Within r2SCAN+U shifted to the HSE06 gap, Cs2 F5 Ni1 (space group P4/mmm, no. 123) is found to have an onset of direct absorption at 1 per μm of 4.57 eV, a calculated onset above band gap of 0.90 eV, an onset of direct absorption at 10 per μm of 5.17 eV, a direct absorption at 589 nm of 0.00 per μm and an efficiency of an ideal solar cell 0.5 μm thick by direct absorption of 0.0 %.

Within r2SCAN shifted to the HSE06 gap, Ge2Ta2O7 (space group Cmc21) is found to have an onset of direct absorption at 1 per μm of 3.79 eV, a calculated onset above band gap of 0.83 eV, an onset of direct absorption at 10 per μm of 4.34 eV, a direct absorption at 589 nm of 0.00 per μm and an efficiency of an ideal solar cell 0.5 μm thick by direct absorption of 0.5 %.

Within r2SCAN shifted to the HSE06 gap, Ce1 Mg1 O6 Te1 (space group P3̄1c, no. 163) is found to have an onset of direct absorption at 1 per μm of 3.41 eV, a calculated onset above band gap of 0.09 eV, an onset of direct absorption at 10 per μm of 3.80 eV, a direct absorption at 589 nm of 0.00 per μm and an efficiency of an ideal solar cell 0.5 μm thick by direct absorption of 1.5 %.

NH2TeF5 (space group P21) was studied in r2SCAN+rVV10 shifted to the HSE06 gap, where its onset of direct absorption at 1 per μm equals 4.83 eV, its calculated onset above band gap equals 0.20 eV, its onset of direct absorption at 10 per μm equals 5.49 eV, its direct absorption at 589 nm equals 0.00 per μm and its efficiency of an ideal solar cell 0.5 μm thick by direct absorption equals 0.0 %.

Within r2SCAN shifted to the HSE06 gap, Tutton salt K₂Mg(SeO₄)₂·6H₂O is found to have an onset of direct absorption at 1 per μm of 6.80 eV, a calculated onset above band gap of 0.55 eV, an onset of direct absorption at 10 per μm of 7.36 eV, a direct absorption at 589 nm of 0.00 per μm and an efficiency of an ideal solar cell 0.5 μm thick by direct absorption of 0.0 %.

Within r2SCAN shifted to the HSE06 gap, Cu15 Nb2 S20 Ta3 (space group P4̄2m, no. 111) is found to have an onset of direct absorption at 1 per μm of 3.14 eV, a calculated onset above band gap of 0.45 eV, an onset of direct absorption at 10 per μm of 3.39 eV, a direct absorption at 589 nm of 0.00 per μm and an efficiency of an ideal solar cell 0.5 μm thick by direct absorption of 2.8 %.

Within r2SCAN+rVV10 shifted to the HSE06 gap, C₂₄H₂₃NO₅S (space group P1, no. 1) is found to have an onset of direct absorption at 1 per μm of 3.09 eV, a calculated onset above band gap of 0.02 eV, an onset of direct absorption at 10 per μm of 3.97 eV, a direct absorption at 589 nm of 0.00 per μm and an efficiency of an ideal solar cell 0.5 μm thick by direct absorption of 1.4 %.

Cl2 H8 N2 O2 Pt1 (space group P2₁/m, no. 11) was studied in r2SCAN+rVV10 shifted to the HSE06 gap, where its onset of direct absorption at 1 per μm equals 4.39 eV, its calculated onset above band gap equals 0.27 eV, its onset of direct absorption at 10 per μm equals 4.88 eV, its direct absorption at 589 nm equals 0.00 per μm and its efficiency of an ideal solar cell 0.5 μm thick by direct absorption equals 0.0 %.

Within r2SCAN+rVV10 shifted to the HSE06 gap, C2H8NO6P (space group P21/c) is found to have an onset of direct absorption at 1 per μm of 7.21 eV, a calculated onset above band gap of 0.06 eV, an onset of direct absorption at 10 per μm of 8.33 eV, a direct absorption at 589 nm of 0.00 per μm and an efficiency of an ideal solar cell 0.5 μm thick by direct absorption of 0.0 %.

Within r2SCAN shifted to the HSE06 gap, CaFe2O4-type BaHo₂O₄ (remark: 4f levels left out) is found to have an onset of direct absorption at 1 per μm of 5.39 eV, a calculated onset above band gap of 0.62 eV, an onset of direct absorption at 10 per μm of 6.54 eV, a direct absorption at 589 nm of 0.00 per μm and an efficiency of an ideal solar cell 0.5 μm thick by direct absorption of 0.0 %.

Within r2SCAN shifted to the HSE06 gap, CsTmP₄O₁₂·6H₂O (space group C2/c, no. 15) (remark: 4f levels left out) is found to have an onset of direct absorption at 1 per μm of 8.11 eV, a calculated onset above band gap of 0.66 eV, an onset of direct absorption at 10 per μm of 9.12 eV, a direct absorption at 589 nm of 0.00 per μm and an efficiency of an ideal solar cell 0.5 μm thick by direct absorption of 0.0 %.

Within r2SCAN shifted to the HSE06 gap, magnesium aluminate (space group R3m, no. 160) is found to have an onset of direct absorption at 1 per μm of 6.54 eV, a calculated onset above band gap of 0.04 eV, an onset of direct absorption at 10 per μm of 7.59 eV, a direct absorption at 589 nm of 0.00 per μm and an efficiency of an ideal solar cell 0.5 μm thick by direct absorption of 0.0 %.

Within r2SCAN shifted to the HSE06 gap, potassium tetrafluoroberyllate (space group Pnma, no. 62) is found to have an onset of direct absorption at 1 per μm of 9.80 eV, a calculated onset above band gap of 0.36 eV, an onset of direct absorption at 10 per μm of 10.39 eV, a direct absorption at 589 nm of 0.00 per μm and an efficiency of an ideal solar cell 0.5 μm thick by direct absorption of 0.0 %.

Within r2SCAN+U shifted to the HSE06 gap, B2 Ni1 O6 Si1 (space group R3̄, no. 148) is found to have an onset of direct absorption at 1 per μm of 6.00 eV, a calculated onset above band gap of 0.22 eV, an onset of direct absorption at 10 per μm of 6.51 eV, a direct absorption at 589 nm of 0.00 per μm and an efficiency of an ideal solar cell 0.5 μm thick by direct absorption of 0.0 %.

La2 O5 Ra1 Zn1 (space group I4/mcm, no. 140) was studied in r2SCAN shifted to the HSE06 gap, where its onset of direct absorption at 1 per μm equals 5.34 eV, its calculated onset above band gap equals 0.69 eV, its onset of direct absorption at 10 per μm equals 5.82 eV, its direct absorption at 589 nm equals 0.00 per μm and its efficiency of an ideal solar cell 0.5 μm thick by direct absorption equals 0.0 %.

Within r2SCAN+rVV10 shifted to the HSE06 gap, Ba2 Hf1 S4 (space group Pnma, no. 62) is found to have an onset of direct absorption at 1 per μm of 3.79 eV, a calculated onset above band gap of 0.44 eV, an onset of direct absorption at 10 per μm of 4.10 eV, a direct absorption at 589 nm of 0.00 per μm and an efficiency of an ideal solar cell 0.5 μm thick by direct absorption of 0.4 %.